Calculated properties

Within hybrid DFT (HSE06), Ga₂Ni₄ScZr (space group No. 187) is found to have a volume of 14.4 Å³ per atom.

Within DFT (PBEsol), zinc-blende BeS (space group No. 216) (-2% biaxial strain in the (110) plane) is found to have a lowest optical phonon at the zone centre (negative if imaginary) of 588.0 cm⁻¹, a mean lattice thermal conductivity at 300 K of 215.5 W/(m K) and a mean lattice thermal conductivity at 300 K with a single isotope of each element of 244.8 W/(m K).

Within SOGGA, BiCuIn₂Se₂ (space group No. 119) is found to have a lowest optical phonon at the zone centre (negative if imaginary) of 17.01 cm⁻¹.

MgSiTe₄Tl₂ (space group No. 121) was studied in GLLB-SC, where its theoretical band gap equals 1.58 eV.